formula & symmetry & system & functional & remark & result \\
\hline
Al$_3$GaZn$_2$O$_8$ & Cm & -2% uniaxial strain along [001] & DFT-PBE & - & strain energy 2.145 meV atom⁻¹; σ$_{uniaxial}$ (tensile > 0) -3.183 GPa \\
rutile TiO$_2$ & P4$_2$/mnm & -1.5% biaxial strain in the (001) plane & Buckingham (force field) & - & strain energy 6.683 meV atom⁻¹; direction-averaged in-plane stress σ$_{ip}$ (positive for tension) -7.202 GPa \\
TiW$_2$ZrSi$_4$ & Pmm2 & +0.5% biaxial strain in the (100) plane & SevenNet-0 (machine-learned potential) & - & strain energy 0.474 meV atom⁻¹; direction-averaged in-plane stress σ$_{ip}$ (positive for tension) 0.939 GPa \\
SrBaO$_2$ & R$\bar{3}$m & -1.2% biaxial strain in the (11-20) plane & rigid-ion Morse (force field) & - & strain energy 2.009 meV atom⁻¹; direction-averaged in-plane stress σ$_{ip}$ (positive for tension) -1.465 GPa \\
W3MoO12 & P4mm & +1.5% biaxial strain in the (001) plane, other dimensions held & DFT-PBEsol & doubtful & strain energy 9.620 meV atom⁻¹ \\
Al2SeS & P-6m2 & +0.8% biaxial strain in the (0001) plane & PBE+D3(BJ) & - & strain energy 1.070 meV atom⁻¹; direction-averaged in-plane stress σ$_{ip}$ (positive for tension) 0.961 GPa \\
NiAl5 & C2/m & +3% biaxial strain in the (001) plane & DFT-r2SCAN & doubtful & strain energy 14.95 meV atom⁻¹ \\
AlGa$_2$InSe$_6$ & R3 & +2.4% biaxial strain in the (0001) plane, other dimensions held & PET-MAD-S 1.6 (machine-learned potential) & - & strain energy 13.54 meV atom⁻¹; direction-averaged in-plane stress σ$_{ip}$ (positive for tension) 3.835 GPa \\
Zn$_2$MgO$_3$ & I$\bar{4}$m2 & -1.2% biaxial strain in the (001) plane & vdW-DF-C09 & - & strain energy 1.339 meV atom⁻¹; direction-averaged in-plane stress σ$_{ip}$ (positive for tension) -1.253 GPa \\
Ga$_2$InAs$_3$ & P3m1 & -0.8% biaxial strain in the (10-10) plane & DFT-PBEsol & - & strain energy 1.275 meV atom⁻¹; direction-averaged in-plane stress σ$_{ip}$ (positive for tension) -1.007 GPa \\
ScGaN2 & P4/mmm & -2.4% uniaxial strain along [100] & WC & - & strain energy 7.842 meV atom⁻¹; σ$_{uniaxial}$ (tensile > 0) -10.06 GPa \\
SnHfS$_2$Se$_2$ & P3m1 & -1.5% uniaxial strain along [11-20] & r2SCAN+D3(BJ) & - & strain energy 2.155 meV atom⁻¹; σ$_{uniaxial}$ (tensile > 0) -1.909 GPa \\
half-Heusler FeTaSb & - & +1.5% uniaxial strain along [110] & CHGNet 0.3.0 (machine-learned potential) & - & strain energy 0.219 meV atom⁻¹; σ$_{uniaxial}$ (tensile > 0) 0.307 GPa \\
AlIn$_2$As$_2$Sb & Imm2 & +2.4% uniaxial strain along [001] & DFT (LDA) & - & strain energy 2.374 meV atom⁻¹; σ$_{uniaxial}$ (tensile > 0) 1.266 GPa \\
TaNi3 & Pmmn & -3.6% uniaxial strain along [001], other dimensions held & EAM (force field) & - & strain energy 15.71 meV atom⁻¹; σ$_{uniaxial}$ (tensile > 0) -12.44 GPa \\
ZnHgS$_2$ & Cm & -1.5% biaxial strain in the (010) plane & DFT-PBEsol & - & strain energy 3.317 meV atom⁻¹; direction-averaged in-plane stress σ$_{ip}$ (positive for tension) -1.490 GPa \\
GaInPSb & P3m1 & -1.2% biaxial strain in the (0001) plane & MACE-MPA-0+D3(BJ) (machine-learned potential) & - & strain energy 3.001 meV atom⁻¹; direction-averaged in-plane stress σ$_{ip}$ (positive for tension) -1.502 GPa \\
Zn$_2$MgS$_2$Se & P3m1 & -1.5% biaxial strain in the (0001) plane & LAK & - & strain energy 4.518 meV atom⁻¹; direction-averaged in-plane stress σ$_{ip}$ (positive for tension) -2.046 GPa \\
PdCo5 & P-6m2 & -2.4% biaxial strain in the (11-20) plane & DFT-PBE & doubtful & strain energy 14.57 meV atom⁻¹ \\
SiO2 & P6422 & -1.6% biaxial strain in the (0001) plane & Vashishta (force field) & - & strain energy 1.795 meV atom⁻¹; direction-averaged in-plane stress σ$_{ip}$ (positive for tension) -1.354 GPa \\
MnFePtCo & P4mm & -2.4% biaxial strain in the (100) plane & PET-OMat-S (machine-learned potential) & - & strain energy 7.453 meV atom⁻¹; direction-averaged in-plane stress σ$_{ip}$ (positive for tension) -3.206 GPa \\
Mn2AuAl & Pmmm & +1.5% biaxial strain in the (001) plane & PET-OMat-S (machine-learned potential) & - & strain energy 3.584 meV atom⁻¹; direction-averaged in-plane stress σ$_{ip}$ (positive for tension) 2.508 GPa \\
V$_2$PtP$_2$Br$_2$ & C2/m & -2% uniaxial strain along [100] & SevenNet-l3i5 (machine-learned potential) & - & strain energy 1.716 meV atom⁻¹; σ$_{uniaxial}$ (tensile > 0) -1.395 GPa \\
Sn$_3$TiS$_3$Se$_5$ & P3m1 & -0.5% biaxial strain in the (0001) plane & PBE+D3(BJ) & - & strain energy 0.516 meV atom⁻¹; direction-averaged in-plane stress σ$_{ip}$ (positive for tension) -0.668 GPa \\